[r2SCAN] trigonal TlPd2S3 [P-3m1, No. 164]: lattice thermal conductivity along a at 300 K by the Boltzmann equation in r2SCAN = 2.40 W/(m K), lattice thermal conductivity along b at 300 K by the Boltzmann equation in r2SCAN = 2.40 W/(m K), lattice thermal conductivity along c at 300 K by the Boltzmann equation in r2SCAN = 0.36 W/(m K), free path beyond which half of the heat is carried at 300 K by the Boltzmann equation in r2SCAN = 7.5 nm, mean lattice thermal conductivity with one isotope of each element at 300 K by the Boltzmann equation in r2SCAN = 1.81 W/(m K), share of the heat-carrying phonons' scattering that is by four-phonon collisions at 300 K by the Boltzmann equation in r2SCAN = 15.4 %
[r2SCAN] tetragonal HfNi4As2(210) surface [P42/mnm, No. 136], spin-unpolarized: surface energy = 1.60 J/m²
[the Boltzmann equation for a metal (r2SCAN, scaled by Ziman's formula, with PBEsol's spin-orbit correction)] orthorhombic SrPtCd [Pnma, No. 62]: phonon-limited resistivity at 77 K by Ziman's formula in r2SCAN, with any correction for spin-orbit coupling = 3.76 μΩ cm
[r2SCAN] tetragonal BeSnP2(112) surface [I-42d, No. 122] (remark: may be polar): surface energy = 1.01 J/m²
[r2SCAN+rVV10] monoclinic Ca6Bi3O(22-1) surface [Cc, No. 9]: surface energy = 0.55 J/m²
[Boltzmann equation in r2SCAN+U] orthorhombic LaMoO3 [Pnma, No. 62], temperature: 300, grain: 50: mean width of the phonons, as a share of their frequency, at 300 K by the Boltzmann equation in r2SCAN+U = 2.20 %, share of the lattice thermal conductivity that is tunnelling between modes at 300 K by the Boltzmann equation in r2SCAN+U = 7.00 %
[r2SCAN] orthorhombic YSc2O4 [Cmcm, No. 63]: plasma energy in r2SCAN = 2.85 eV, resistivity at 300 K of a square wire 8 nm wide in r2SCAN = 36.1 μΩ cm, phonon-limited resistivity at 77 K by Ziman's formula = 4.41 μΩ cm, Drude lifetime of the electrons at 300 K in r2SCAN = 10.6 fs, rise of the phonon-limited resistivity with temperature at 300 K in r2SCAN = 0.440 % per K, ratio of the highest to the lowest resistivity by direction in r2SCAN = 7.23
[Boltzmann transport at a constant relaxation time (r2SCAN's bands fitted to HSE06's, with spin-orbit coupling)] rhombohedral CdAlSbTe [R3m, No. 160], temperature: 600, bands: hse06, doping: 20: Seebeck coefficient with 10²⁰ holes per cm³ at 600 K from the bands alone = 161 μV/K, conductivity mass with 10²⁰ holes per cm³ at 600 K = 0.53 mₑ, complexity factor with 10²⁰ holes per cm³ at 600 K = 1.6, peak power factor with holes at 600 K for 10 fs = 15.6 μW/(cm K²), peak power factor with holes at 600 K for 10 fs along the best axis = 16.6 μW/(cm K²), ratio of the best axis's peak power factor with holes at 600 K to the worst axis's at that doping = 1.2
[r2SCAN] cubic TiTa3 [Fm-3m, No. 225]: density = 13.73 g/cm³, energy above competing phases = 62 meV/atom, cohesive energy = 7.08 eV/atom, states at Fermi level = 1.37 per eV per atom
[HSE06 without spin-orbit coupling, at 300 K] tetragonal Sr2GaTaO6 (strontium gallium tantalate) [I4/m, No. 87], carriers: electrons: density-of-states mass of the electrons in HSE06 without spin-orbit coupling = 2.82 mₑ
[HSE06] tetragonal AgMg2GaS4 [I-42m, No. 121], temperature: 300: lattice thermal conductivity in its best direction at 300 K by the Boltzmann equation in HSE06 = 3.80 W/(m K), mean lattice thermal conductivity with one isotope of each element at 300 K by the Boltzmann equation in HSE06 = 3.71 W/(m K), share of the heat-carrying phonons' scattering that is by four-phonon collisions at 300 K by the Boltzmann equation in HSE06 = 20.3 %, free path beyond which half of the heat is carried at 300 K by the Boltzmann equation in HSE06 = 56.2 nm, lattice thermal conductivity along a at 300 K by the Boltzmann equation in HSE06 = 3.80 W/(m K), lattice thermal conductivity along b at 300 K by the Boltzmann equation in HSE06 = 3.80 W/(m K)
[r2SCAN for the defects, against the other code's G0W0 band edges] orthorhombic calcium bismuth tantalate: p-type doping limit above G0W0's valence-band top = 1.74 eV, n-type doping limit below G0W0's conduction-band bottom = 1.20 eV
[HSE06] orthorhombic Sr2Al2O5 [Pbca, No. 61]: theoretical band gap = 5.92 eV
[r2SCAN] L12 Pd3Au [Pm-3m, No. 221] (remark: the magnetic order is undecided): net moment = 0.19 μB per atom
[r2SCAN] tetragonal HgZnSi2P4 [I-4, No. 82]: energy of formation = -0.26 eV per atom
[r2SCAN+rVV10] rhombohedral Sr6Nb7O21 [R-3, No. 148]: net moment = 0.00 μB per atom
[r2SCAN with independent particles and HSE06's gap, at long wavelengths] tetragonal calcium titanate perovskite, gap: HSE06, wavelength: 589, thickness: 500: long-wave refractive index by independent particles = 2.23, long-wave birefringence by independent particles = 0.005 [lab value: CaTiO3 (Pnma): refractive index 2.35 (average index); CaTiO3 (perovskite, Pnma): size of the birefringence 0.017 (at 589 nm)]
[r2SCAN] tetragonal NdCuAl3 [I4mm, No. 107]: volume = 18.9 Å³ per atom
[r2SCAN0] monoclinic Mg(IO3)2·H2O [P21/c, No. 14]: static permittivity = 6.6
[r2SCAN+rVV10] Pr2MoB2O9 [P-1]: energy of formation = -3.00 eV per atom
[r2SCAN+U] monoclinic NiMnP2O7 [C2, No. 5]: free path beyond which half of the heat is carried at 300 K by the Boltzmann equation in r2SCAN+U = 4.6 nm, share of the heat-carrying phonons' scattering that is by four-phonon collisions at 300 K by the Boltzmann equation in r2SCAN+U = 25.6 %
[r2SCAN] monoclinic ZnBeGe2N4 [Pc, No. 7], temperature: 300: lattice thermal conductivity in its best direction at 300 K by the Boltzmann equation in r2SCAN = 45.27 W/(m K), mean lattice thermal conductivity with one isotope of each element at 300 K by the Boltzmann equation in r2SCAN = 47.92 W/(m K), share of the heat-carrying phonons' scattering that is by four-phonon collisions at 300 K by the Boltzmann equation in r2SCAN = 2.0 %, free path beyond which half of the heat is carried at 300 K by the Boltzmann equation in r2SCAN = 231.1 nm, lattice thermal conductivity along a at 300 K by the Boltzmann equation in r2SCAN = 40.45 W/(m K), lattice thermal conductivity along b at 300 K by the Boltzmann equation in r2SCAN = 43.52 W/(m K)
[HSE06 with spin-orbit coupling where it matters, averaged at 300 K, over all directions] monoclinic Cd2Si2AsP3 [C2, No. 5]: mean hole mass in HSE06 = 0.38 mₑ
[r2SCAN, from the optical spectrum] cubic FeCo7 [Fm-3m, No. 225]: plasma energy of the free electrons = 7.07 eV